Simulation summary

[MACE-MPA-0+D3(BJ) (machine-learned potential)] BiSb3P4Se4 (space group P1): formation enthalpy = 0.0 eV per atom
[LAK] MnFe2Al (space group Fm-3m) (remark: not the ground state): formation enthalpy = 0.1 eV per atom
[vdW-DF2] BaCuP (space group I41md): formation enthalpy = -0.8 eV per atom
[r²SCAN] MgHg2SSe2 (space group Immm): formation enthalpy = -0.5 eV per atom
[GGA-PBEsol] SnPbGe4 (space group Imm2): formation enthalpy = 0.1 eV per atom
[GGA-PBEsol] Ba3Sr3S2Se4 (space group Cm): formation enthalpy = -2.1 eV per atom
[r²SCAN] TiMo5Al2C4 (space group P3m1): formation enthalpy = -0.2 eV per atom
[r2SCAN+D3(BJ)] ordered Na0.5Rb0.5Au (space group P4/mmm): formation enthalpy = -0.3 eV per atom
[rVV10] SiSSe (space group P2_1/c): formation enthalpy = -0.6 eV per atom
[GGA-PBEsol] Ra2ZrSnO6 (space group Fm-3m): formation enthalpy = -2.8 eV per atom
[rev-vdW-DF2] MnFe2Co (space group R-3m) (remark: doubtful: it includes the strain energy of another functional's geometry): formation enthalpy = 0.2 eV per atom
[r²SCAN] Zr4PtCu (space group Cmmm): formation enthalpy = -0.5 eV per atom